Q: What does r2SCAN+SOC give for the (110) face of TaWN2 in Cmc21 (4.1 Å film)?
A: The DOS near EF (about ±0.2 eV) is 0.541 states/eV per atom.

Q: What does HISS give for the (100) face of K3OBr in P4/mbm (10.9 Å film)?
A: The electron affinity is 0.63 eV.

Task: estimate the HISS result for the (110) face of MoRu3Al2 in P4/mmm (8.4 Å film).
Answer: work function 4.80 eV

Q: What does r²SCAN give for the (110) surface of TiPt in P4/mmm (13.8 Å film)?
A: The work function is 4.31 eV.

Task: estimate the PBEsol result for Ta4Cr3C7 in R3.
Answer: DOS near EF (about ±0.4 eV) 0.505 states/eV per atom, spin polarization P close to the Fermi level 25.97 %, G_VRH 184.0 GPa, Hill-averaged Young's modulus 453.4 GPa, elastic constant C11 511.5 GPa and elastic constant C12 137.5 GPa

Q: What does SOGGA give for the (100) face of beta-RbCrCl3 in C2/m (18.0 Å film) (remark: not the ground state)?
A: The ionization potential is 3.38 eV.

Task: estimate the r²SCAN result for FrTl2F7 in Cmmm.
Answer: unit-cell parameter a 6.855 Å, b-axis length 11.72 Å and c lattice constant 4.399 Å

Task: estimate the r²SCAN result for the (110) face of zinc monoxide in I4cm (9.0 Å film).
Answer: theoretical smallest valence-to-conduction band gap at the same k-point 1.802 eV
Measurements on bulk ZnO (P63mc) find a band gap of 3.35 eV (300 K).

Q: What does LDA give for Fe incorporated on the Co sublattice (Fe_Co) in CoPt3 in P-6m2 (1 in 9)?
A: The DOS near EF (about ±0.4 eV) is 1.168 states/eV per atom, the spin polarization P close to the Fermi level is -36.30 %, the net spin magnetic moment per cell is 26.85 μ_B and the maximum atom-resolved spin moment is 3.008 μ_B.

Q: What does r²SCAN give for Nb substituting for Ta (site 3 of 3) in Ta3WO6 in R3 (1 in 12)?
A: The unit-cell parameter a is 4.842 Å, the c lattice constant is 16.77 Å, the avg. dopant–NN distance (6 neighbors) is 2.185 Å and the ΔV_atom/V_atom is 0.851 %.

Q: What does HSE06 give for a neutral Zn-on-Te antisite defect (Zn_Te) in Cu2ZnGeS3Te in Cm (32-atom cell, from the pure elements) (remark: doubtful: it includes the strain energy of another functional's geometry)?
A: The formation energy E_f is 1.91 eV.

Q: What does rVV10 give for a neutral Se vacancy (site 1 of 3) in NbW2S3Se3 in P3m1 (36-atom cell, from the pure elements)?
A: The formation energy E_f is 1.90 eV.

Task: estimate the OFR2 result for In4SiGeO2 in C2 (remark: doubtful: the average over energy may be far from the value at the Fermi level itself, and can even change the other way).
Answer: DOS near EF (about ±0.4 eV) 0.142 states/eV per atom

Task: estimate the HSE06 result for a neutral As-on-N antisite defect (As_N) (next to 1 Al and 3 Ga) in Ga3AlN2As2 in Pm (32-atom cell).
Answer: DOS near EF (about ±0.4 eV) 0.055 states/eV per atom

Q: What does PBEsol give for Ta3TiRu4 in Im-3m?
A: The atomic volume is 15.2 Å³ per atom.

Q: What does r²SCAN give for Pb incorporated on the Na sublattice (Pb_Na) in NaLiS in P4/nmm (25% Pb)?
A: The unit-cell parameter a is 4.031 Å, the c lattice constant is 6.992 Å, the avg. dopant–NN distance (9 neighbors) is 3.056 Å and the ΔV_atom/V_atom is 8.704 %.

Task: estimate the rMS-RPBEl result for a neutral Pt vacancy defect (Vac_Pt) (4-fold site) in Ba2Pt3PdGe4 in P-4m2 (30-atom cell).
Answer: DOS near EF (about ±0.4 eV) 0.537 states/eV per atom

Q: What does PET-OMat-S (machine-learned potential) give for a neutral Te vacancy (next to 4 Ni) in AuNi5Te8 in I-4m2 (28-atom cell, from the pure elements)?
A: The formation energy E_f is 1.76 eV.

Task: estimate the r²SCAN result for B incorporated on the C sublattice (B_C) in Cr5Ge3C in P63/mcm (16.7% B).
Answer: DOS near EF (about ±0.4 eV) 0.642 states/eV per atom and spin polarization P close to the Fermi level 21.84 %

Q: What does HSE06 give for the (100) face of MgZr2In in I4/mmm (10.9 Å film)?
A: The DOS near EF (about ±0.2 eV) is 0.856 states/eV per atom.

Q: What does r²SCAN give for the (100) face of Pt4Ni3Sn in I4/mmm (3.9 Å film)?
A: The net magnetic moment μ is 0.47 Bohr magnetons per atom.

Q: What does r²SCAN give for the (100) face of NiBi4 in P4/nbm (9.7 Å film) (remark: doubtful: it includes the strain energy of another functional's geometry)?
A: The surface energy is 0.33 J m⁻².

Q: What does BEEF-vdW give for ZrAuIn in P-62m?
A: The DOS near EF (about ±0.2 eV) is 0.536 states/eV per atom.

Q: What does PBEsol give for Sn incorporated on the Cu sublattice (Sn_Cu) (site 1 of 2) in enargite-type copper(I) tetrathiophosphate (1 in 12)?
A: The substitutional energy is 1.78 eV.